Calculated properties

OFR2 predicts that Bi at the Nb position in NbB2 (P-3m1) (substitution level 1/18) has a DOS near EF (about ±0.4 eV) of 0.351 states/eV per atom.

DFT (LDA) predicts that Sb at the Te position in MoSnSe3Te (P3m1) (substitution level 1/4) has a DOS near EF (about ±0.4 eV) of 0.339 states/eV per atom.

EV93 predicts that a neutral B interstitial defect in InCu (P63/mmc) (24-atom supercell) (remark: doubtful) has a DOS near EF (about ±0.4 eV) of 0.337 states/eV per atom.

DFT (LDA) predicts that α-Bi (remark: doubtful) has a DOS near EF (about ±0.4 eV) of 0.190 states/eV per atom.

DFT-HSE06 gives a neutral missing N atom in Zr3MgN (Pm-3m) (35-atom supercell) a DOS near EF (about ±0.4 eV) of 0.498 states/eV per atom.

OFR2 predicts that MgCaSr14 (P4/mmm) has a DOS near EF (about ±0.4 eV) of 1.288 states/eV per atom.

r2SCAN+SOC predicts that Cu substituting for Mg in Mg3RhPd2Ga3 (P-62m) (1 in 9) has a DOS near EF (about ±0.4 eV) of 0.394 states/eV per atom.

r2SCAN+D3(BJ) predicts that TiHfTe3Se (P1) has a DOS near EF (about ±0.4 eV) of 0.330 states/eV per atom.

PBEsol+D3(BJ) gives Mg at the Al position (site 4 of 6) in Al3GaN3P (Cm) (substitution level 1/18) a DOS near EF (about ±0.4 eV) of 0.063 states/eV per atom.

DFT-r2SCAN predicts that a neutral missing P atom in Ni5MnP (P4/mmm) (28-atom supercell) has a DOS near EF (about ±0.4 eV) of 0.740 states/eV per atom, a degree of spin polarisation around EF of -26.69 %, a total magnetic moment per cell of 21.61 μ_B and a maximum spin magnetic moment on a single atom of 3.767 μ_B.

r2SCAN+SOC predicts that Mo10NbTi3Ta2 (Amm2) has a DOS near EF (about ±0.4 eV) of 0.837 states/eV per atom.

DFT-r2SCAN gives Ba5As2P (Ama2) a DOS near EF (about ±0.4 eV) of 0.341 states/eV per atom.